First-principles data

HSE03 gives Fe5 Ni1(010) surface [C2/m] (14.6 Å film) (remark: not the ground state) a N(E) within ~0.2 eV of E_F of 0.396 states/eV per atom, a spin polarization near E_F of -44.06 % and a max. atomic spin moment m_s of 3.270 μB.
r2SCAN predicts that the (0001) surface of TiMo2 [P-3m1] (8.3 Å film) has a N(E) within ~0.2 eV of E_F of 1.018 states/eV per atom.
PBEsol predicts that the (001) surface of FeB-type LaSi [Pnma] (9.0 Å film) has a N(E) within ~0.2 eV of E_F of 0.954 states/eV per atom.
r²SCAN+D3(BJ) predicts that Ag2 La2 O5 [C2/m] has a N(E) within ~0.2 eV of E_F of 0.265 states/eV per atom.
HSEsol gives AgAl [P21/m] a N(E) within ~0.2 eV of E_F of 0.216 states/eV per atom.
r²SCAN+rVV10 gives a nanosheet of Ge1 Se3 Sn1 [P-31m] (2 layers) a N(E) within ~0.2 eV of E_F of 0.424 states/eV per atom.
PBEsol gives Ca1 Pb1 Zn1 [P63mc] a N(E) within ~0.2 eV of E_F of 0.141 states/eV per atom.
PBEsol gives Au1 Co2 Cu3 Sn6(11-20) surface [P312] (10.6 Å film) a N(E) within ~0.2 eV of E_F of 0.670 states/eV per atom.
r2SCAN gives a (101)-oriented film of Fe8 N1 (about 8 Å thick, with Al for the outermost Fe) a N(E) within ~0.2 eV of E_F of 0.560 states/eV per atom, a spin polarization near E_F of -53.74 % and a max. atomic spin moment m_s of 2.969 μB.
r²SCAN+rVV10 gives Au1 Bi1 In1 Ni3(11-20) surface [P3m1] (8.8 Å film) a N(E) within ~0.2 eV of E_F of 0.659 states/eV per atom.
PBEsol predicts that Cu1 In3 Ir2 Mg3(10-10) surface [P-62m] (13.2 Å film) (remark: doubtful) has a N(E) within ~0.2 eV of E_F of 0.408 states/eV per atom.
r2SCAN gives the (0001) surface of Co2AlGe2 [P-3m1] (14.1 Å film) a N(E) within ~0.2 eV of E_F of 0.359 states/eV per atom.